DFT results

Crystal & Space group & Case & Method & Result \\
\hline
LaRh₂Si₂(100) surface & I4/mmm, tetragonal & 8.2 Å thin film & WC & calculated band gap 0.00 eV \\
Ni₅Ge & Cmme, orthorhombic & - & DFT-PBEsol & lowest optical phonon at the zone centre (negative if imaginary) 85.90 cm⁻¹ \\